Computed values

amorphous SiO2 with 4.1 F per nm², ligand transfer F* + SiCl(CH3)3 → Cl* + SiF(CH3)3, which hands Cl to a top Si atom (originally bonded to 3 O and 1 F), 1.45 nm² cell by transition-state theory on rev-vdW-DF2//r2SCAN+rVV10 (remark: r2SCAN+rVV10 missed its lab check on barriers; one patch of a glass that a learned potential made; the surface is metastable, as it has a lower form) => log10 of the rate of crossing the barrier in s⁻¹ (from the gas at 1 Torr, per free site, 150 °C) -16.6, log10 of the rate of crossing the barrier in s⁻¹ (from the gas at 1 Torr, per free site, 250 °C) -13.4, log10 of the rate of crossing the barrier in s⁻¹ (from the gas at 1 Torr, per free site, 350 °C) -11.2, log10 of the rate constant of crossing the barrier in s⁻¹ (from the adsorbed state, 150 °C) -8.7, log10 of the rate constant of crossing the barrier in s⁻¹ (from the adsorbed state, 250 °C) -4.9, log10 of the rate constant of crossing the barrier in s⁻¹ (from the adsorbed state, 350 °C) -2.3
bare (001) surface of monoclinic ZrO2, etch step SF6(g) → F (on 2 Zr) + SF5 (on 1 O and 1 Zr) (SF6 breaking its S-F bond), 1.07 nm² cell by transition-state theory on RPBE//r2SCAN+rVV10 (remark: not checked against measurements; a lower path may exist; the surface is metastable, as it has a lower form) => log10 of the rate of crossing the barrier in s⁻¹ (from the gas at 1 Torr, per free site, 25 °C) -18.8, log10 of the rate of crossing the barrier in s⁻¹ (from the gas at 1 Torr, per free site, 250 °C) -9.2, log10 of the rate of crossing the barrier in s⁻¹ (from the gas at 1 Torr, per free site, 600 °C) -3.8